Computed values

1. As₄Ge₂Sr₃ [P2₁/c]: r²SCAN+rVV10 formation energy from the elements -0.97 eV atom⁻¹
2. double perovskite La₂LiO₆Ta: DFT-r2SCAN formation energy from the elements -3.39 eV atom⁻¹
3. Nd₄O₁₃Si₃Sr [P6₃]: DFT-r2SCAN formation energy from the elements -3.52 eV atom⁻¹
4. skippenite (Bi₂Se₂Te) [R3̄m]: HSE06+D3 formation energy from the elements -0.34 eV atom⁻¹; vs experiment: formation enthalpy -128 kJ/mol
5. GdIn₂Zn [C2/m]: DFT-r2SCAN formation energy from the elements -0.40 eV atom⁻¹
6. rubidium metavanadate (RbVO₃) [Pbcm]: DFT-HSE06 formation energy from the elements -2.41 eV atom⁻¹
7. Co₅Os₃ [Cmmm]: DFT-r2SCAN formation energy from the elements 0.26 eV atom⁻¹
8. C₂PdTi₃ [P6₃/mmc]: DFT-r2SCAN formation energy from the elements -0.86 eV atom⁻¹